First-principles data

We ran HSE06 + spin-orbit coupling on p-type transport in Ba2SrO3 in Fddd and found that its Seebeck coefficient at 300 K (doping 1e+18 per cm³) is 725 μV/K, its Seebeck coefficient at 300 K (doping 1e+19 per cm³) is 526 μV/K, its Seebeck coefficient at 300 K (doping 1e+20 per cm³) is 328 μV/K and its Seebeck coefficient at 300 K (doping 1e+21 per cm³) is 131 μV/K.

When conduction electrons in BaAuTeF in P4/nmm is calculated with HSE06 + spin-orbit coupling, the Seebeck coefficient at 300 K (doping 1e+18 per cm³) is -410 μV/K, the Seebeck coefficient at 300 K (doping 1e+19 per cm³) is -220 μV/K and the Seebeck coefficient at 300 K (doping 1e+20 per cm³) is -75 μV/K.

We ran HSE06 + spin-orbit coupling on conduction electrons in BiTeO4 in C2 and found that its Seebeck coefficient at 300 K (doping 1e+18 per cm³) is -491 μV/K, its Seebeck coefficient at 300 K (doping 1e+19 per cm³) is -297 μV/K, its Seebeck coefficient at 300 K (doping 1e+20 per cm³) is -134 μV/K and its Seebeck coefficient at 300 K (doping 1e+21 per cm³) is -64 μV/K.

When p-type transport in Ag3GeF7 in Cm is calculated with r²SCAN + spin-orbit coupling (remark: The undoped crystal's own electrons and holes change the coefficient by 10 μV/K or more up to 10¹⁹ per cm³ at 900 K, and the second set's often at heavier doping and lower temperature too. Those values hang on the gap, and on giving electrons and holes the same relaxation time. r2SCAN usually makes a gap too narrow. HSE06 gives these bands a gap of 2.51 eV; The holes are so heavy that they may hop rather than move in bands, which the calculation assumes), the Seebeck coefficient at 300 K (doping 1e+18 per cm³) is 744 μV/K, the Seebeck coefficient at 300 K (doping 1e+19 per cm³) is 545 μV/K, the Seebeck coefficient at 300 K (doping 1e+20 per cm³) is 349 μV/K and the Seebeck coefficient at 300 K (doping 1e+21 per cm³) is 161 μV/K.

When p-type transport in La2AgCuO2S2 in P-4m2 is calculated with r²SCAN + spin-orbit coupling, the Seebeck coefficient at 300 K (doping 1e+18 per cm³) is 588 μV/K, the Seebeck coefficient at 300 K (doping 1e+19 per cm³) is 391 μV/K, the Seebeck coefficient at 300 K (doping 1e+20 per cm³) is 202 μV/K and the Seebeck coefficient at 300 K (doping 1e+21 per cm³) is 66 μV/K.

We ran HSE06 + spin-orbit coupling on conduction electrons in rhombohedral cesium lead fluoride and found that its Seebeck coefficient at 300 K (doping 1e+18 per cm³) is -468 μV/K, its Seebeck coefficient at 300 K (doping 1e+19 per cm³) is -271 μV/K, its Seebeck coefficient at 300 K (doping 1e+20 per cm³) is -90 μV/K and its Seebeck coefficient at 300 K (doping 1e+21 per cm³) is -20 μV/K.

When electrons in CdBeSe2 in Pna21 is calculated with r²SCAN + spin-orbit coupling, the Seebeck coefficient at 300 K (doping 1e+18 per cm³) is -284 μV/K, the Seebeck coefficient at 300 K (doping 1e+19 per cm³) is -115 μV/K and the Seebeck coefficient at 300 K (doping 1e+20 per cm³) is -31 μV/K.

When p-type transport in Bi2WO6 (bismuth tungstate) in Cmc21 is calculated with r²SCAN + spin-orbit coupling, the Seebeck coefficient at 300 K (doping 1e+18 per cm³) is 714 μV/K, the Seebeck coefficient at 300 K (doping 1e+19 per cm³) is 516 μV/K, the Seebeck coefficient at 300 K (doping 1e+20 per cm³) is 319 μV/K and the Seebeck coefficient at 300 K (doping 1e+21 per cm³) is 139 μV/K.